Computed values

r2SCAN+rVV10 shifted to the HSE06 gap gives TeSe5 [C2] an index of refraction for a-polarized light (589 nm) of 3.93, a n_b(589 nm) of 4.03 and a refractive index at 589 nm for light polarized along c of 5.28.
r2SCAN gives PtK₂C₂ [P3̄m1, trigonal] a CBM effective mass of 0.29 m_e.
HSE06 predicts that TlCeSn2Br8 [P2/m] has a largest unsigned sphere-projected magnetic moment among cerium sites of 0.99 Bohr magnetons.
r2SCAN gives CuSc₃C₄ [Immm, orthorhombic] an interband ε_2 averaged over 800–2500 nm of 22.
r2SCAN+U gives Zn3V9O16 [C2] a single-crystal elastic constant C11 of 268 GPa, a single-crystal elastic constant C12 of 153 GPa, a single-crystal elastic constant C13 of 153 GPa, a single-crystal elastic constant C22 of 265 GPa, a single-crystal elastic constant C23 of 153 GPa and a single-crystal elastic constant C33 of 261 GPa.
r2SCAN gives Sn₈Co₇ [P2/m, monoclinic] a Fermi-level density of states g(E_F) in the presence of SOC of 0.37 per eV per atom.
GW (G₀W₀@r2SCAN) gives titanite-type CaGe₂O₅ [C2/c, monoclinic] a calculated lowest direct bandgap of 5.51 eV, a quasiparticle residue at the top of the valence band of 0.78, a quasiparticle weight at the conduction band minimum of 0.84, a calculated band-gap energy (incl. SOC) of 5.49 eV and a calculated smallest direct gap including spin–orbit coupling (SOC) of 5.51 eV.
r2SCAN predicts that AlY₂La [Amm2, orthorhombic] has a density of states at the Fermi level of 1.05 per eV per atom.
r2SCAN+rVV10 predicts that AuCeKSe₃ [Cmcm, orthorhombic] has a 3p-projected electron count per K site in the occupied bands of 6.0, an occupied K 3p band centre relative to the VBM of -13.56 eV, a 5d-projected electron count per Ce site in the occupied bands of 2.2, a 4f-projected electron count per Ce site in the occupied bands of 1.1, an occupied Ce 4f band centre relative to the VBM of -0.78 eV and a 5d-projected electron count per Au site in the occupied bands of 9.6.
r2SCAN+rVV10 gives Ag5PdTe6 [C2/m] an Ag-4d N(E_F) per eV per Ag atom of 0.14, a Pd-4d N(E_F) per eV per Pd atom of 0.29, a Te-5s N(E_F) per eV per Te atom of 0.014 and a Te-5p N(E_F) per eV per Te atom of 0.74.
r2SCAN predicts that La2Rh5ZnB2 [P4/mbm] has a La-site V_zz of 30.2 ×10²¹ V/m², an asymmetry parameter of the electric field gradient at La of 0.31, a La quadrupolar coupling magnitude of 150 MHz, a highest NQR transition frequency for La of 31.9 MHz, a Zn-site V_zz of 2.20 ×10²¹ V/m² and an asymmetry parameter of the electric field gradient at Zn of 0.00.
r2SCAN+rVV10 gives Pb₃RbCl₇ [C2/m, monoclinic] a m_h* (∥ b) of 1.1 m_e, a m_h* at 7° from [101] of 1.4 m_e and a m_h* at 7° from [101̄] of 4.8 m_e.